Computed values

Task: estimate the r2SCAN-D4//ωB97X-D3(BJ) result for the gas-phase dissociative ionization e⁻ + MoO(OMe) → MoO⁺ + OCH3 + 2 e⁻ (remark: not checked against measurements; a ground state's spin is unsure).
Answer: 0 K thermochemical limit for the reaction 12.03 eV

Q: What does r2SCAN-D4//ωB97X-D3(BJ) give for the dissociative (e,2e) reaction of gas-phase Ta(SiH₃)Cl₄ leading to neutral Ta(SiH₃)Cl₃ and the Cl⁺ ion (remark: not checked against measurements)?
A: The 0 K thermochemical limit for the reaction is 17.01 eV.

Q: What does ωB97M-V//ωB97X-D3(BJ) give for the dissociative (e,2e) reaction of gas-phase ReO₂H leading to neutral ReO₂ and the H⁺ ion (remark: not checked against measurements; a ground state's spin is unsure)?
A: The 0 K thermochemical limit for the reaction is 16.78 eV.

Task: estimate the PBE0-D3(BJ)//ωB97X-D3(BJ) result for the gas-phase ion-pair formation e⁻ + GaCl(NMe2) → Ga(NMe2)⁺ + Cl⁻ + e⁻ (remark: not checked against measurements).
Answer: 0 K thermochemical limit for the reaction 6.31 eV

Q: What does r2SCAN-D4//ωB97X-D3(BJ) give for the reaction TaO(NH₂)(g) + e⁻ → TaO⁻(g) + NH₂(g) (remark: not checked against measurements)?
A: The 0 K thermochemical limit for the reaction is 3.24 eV.

Task: estimate the ωB97M-V//ωB97X-D3(BJ) result for the reaction HNO₃(g) + e⁻ → HONO(g) + O⁻(g) (parent molecule: nitric acid) (remark: not checked against measurements).
Answer: 0 K thermochemical limit for the reaction 1.67 eV

Task: estimate the B2GP-PLYP-D3(BJ)//ωB97X-D3(BJ) result for the ionizing electron–W(CO)₂(NH₃) collision producing W(CO)(NH₃) + CO⁺ + 2e in the gas phase (remark: not checked against measurements).
Answer: 0 K thermochemical limit for the reaction 16.58 eV

Q: What does r2SCAN-D4//ωB97X-D3(BJ) give for the gas-phase dissociative electron attachment e⁻ + ZrO(OH) → ZrO⁻ + OH (remark: not checked against measurements)?
A: The 0 K thermochemical limit for the reaction is 4.09 eV.